ScFeGe in P-62m, hexagonal, -0.5% biaxial strain in the (10-10) plane by PET-OMat-S (machine-learned potential) → strain-induced change in total energy 0.466 meV/atom, half-trace of the in-plane stress tensor (compression negative) -0.907 GPa
L10 NiCu by LDA (remark: without LO-TO splitting) → maximum zone-center phonon frequency (no LO-TO splitting) 300 cm^-1
W3TeO12 in Amm2 by PBEsol → E_f -1.87 eV/atom
BaCaTi2O6 in P4mm, tetragonal, +1% biaxial strain in the (001) plane by PBE → strain-induced change in total energy 1.282 meV/atom, half-trace of the in-plane stress tensor (compression negative) 1.614 GPa
CoAl5 in R-3c, rhombohedral by PBEsol → unit-cell edge length a 4.668 Å, unit-cell parameter c 27.20 Å, mass per unit volume 3.763 g/cm³, mean NN distance 2.675 Å
ScGaAlN3 in P3m1 by PBE → mean atomic volume 9.9 A^3/atom
vacancy-ordered double perovskite Rb2SnBr6 in Fm-3m, cubic by PBE → mean atomic volume 37.0 A^3/atom
InGaAlP3 in P3m1, trigonal, -1.5% uniaxial strain along [1-100] by r²SCAN+rVV10 → calculated direct band gap 1.327 eV
TaNbCN in P4/mmm, tetragonal, +2.4% biaxial strain in the (100) plane by PET-MAD-S 1.6 (machine-learned potential) → mean atomic volume 11.3 A^3/atom
B2 YIr by LDA (remark: doubtful) → N(E) within ~0.2 eV of E_F 0.242 states/eV per atom, mean Fermi speed 2.358 10⁵ m/s
tetragonal SnO, +2.4% biaxial strain in the (001) plane, other dimensions held by PBE+D3(BJ) → mean NN distance 2.269 Å, distance from oxygen to the closest atom in its first coordination shell 2.269 Å, distance from O to its farthest first-shell neighbor 2.269 Å
In6BAs7 in R3m, rhombohedral by PET-MAD-S 1.6+D3(BJ) (machine-learned potential) → E_f -0.17 eV/atom
Sc2F3Cl3 in P-6m2 by PET-MAD-S 1.6 (machine-learned potential) → min. optical phonon freq. at Γ (imag. as negative) -184.2 cm^-1
YAlO3 in Imma, orthorhombic, -2% biaxial strain in the (001) plane by PBEsol → hole effective mass (harmonic mean over directions) 0.952 mₑ, strain-induced change in total energy 10.26 meV/atom, half-trace of the in-plane stress tensor (compression negative) -8.285 GPa
NbMoN2 in Cm, monoclinic by PBEsol → E_f -0.94 eV/atom
ZrNiSn in F-43m, cubic, on the lattice of ZrPtSn by PBE → bulk modulus K 65 GPa
MgCo6Sn6 in P6/mmm, hexagonal by PBEsol → mean atomic volume 15.6 A^3/atom
wurtzite GaN by HSE06 → calculated direct band gap 3.240 eV; vs experiment: band gap 3.44 eV (2H, direct)
CdZn2S2Se in Imm2, orthorhombic by GLLB-SC → hole effective mass (harmonic mean over directions) 0.415 mₑ
AuCu3Sn4 in Pmma, orthorhombic, +2% biaxial strain in the (001) plane by PET-MAD-S 1.6 (machine-learned potential) → strain-induced change in total energy 5.699 meV/atom, half-trace of the in-plane stress tensor (compression negative) 2.203 GPa
β-Si3N4 in P63/m, +4.5% uniaxial strain along [11-20], other dimensions held by GFN1-xTB (tight binding) → strain-induced change in total energy 22.18 meV/atom, uniaxial tensile stress (negative in compression) 13.65 GPa
NbW2Si6 in C222, orthorhombic, +2% uniaxial strain along [100] by PBEsol → mean atomic volume 13.8 A^3/atom
Ba2PbNb3O9 in P4/mmm, tetragonal by SevenNet-0 (machine-learned potential) → E_f -2.53 eV/atom
Zn3Sb2 in Pn-3m, cubic by r²SCAN+D3(BJ) (remark: doubtful) → N(E) within ~0.2 eV of E_F 0.192 states/eV per atom
HfCrSb2 in P-3m1, trigonal, -1% biaxial strain in the (0001) plane by PET-OMat-S (machine-learned potential) → mean atomic volume 22.6 A^3/atom
Pb6S3Se2Te in P2/m by PET-OMat-S (machine-learned potential) → mean atomic volume 29.5 A^3/atom
SiO2 in Pna21, orthorhombic, -3% biaxial strain in the (001) plane by vdW-DF2 → strain-induced change in total energy 5.944 meV/atom, half-trace of the in-plane stress tensor (compression negative) -2.337 GPa
AuNi3Ag2Sn2 in Pmm2, orthorhombic by SevenNet-l3i5 (machine-learned potential) → E_f -0.06 eV/atom
SrO2 in I41/amd, tetragonal by PBEsol → relative energy E_rel (reference: I4/mmm structure) 784.2 meV/atom
PtGeSeTe in R3m, rhombohedral by PBEsol → E_f -0.13 eV/atom
Ba2LaNbO6 in C2/m, monoclinic by PBEsol → calculated direct band gap 3.059 eV
K2PtC2 in P-3m1, trigonal, +5.4% shear strain between [11-20] and [1-100] by PBE (remark: doubtful) → hole effective mass (harmonic mean over directions) 0.489 mₑ